Simulation summary

CaGeSi (I41md)
functional: GGA-PBEsol
ρ_calc: 3.65 g/cm^3
D(E_F): 0.30 per eV per atom

Ca2SbI (R-3m)
functional: r²SCAN+rVV10
ρ_calc: 4.00 g/cm^3
energy above the convex hull of competing phases: 14 meV/atom
cohesive energy (E_coh): 3.65 eV atom⁻¹

YbSc3 (Pm-3m)
functional: r²SCAN
ρ_calc: 4.70 g/cm^3
cohesive energy (E_coh): 3.41 eV atom⁻¹
D(E_F): 1.204 per eV per atom

GaBaH5 (R32)
functional: r²SCAN
ρ_calc: 3.99 g/cm^3
cohesive energy (E_coh): 2.69 eV atom⁻¹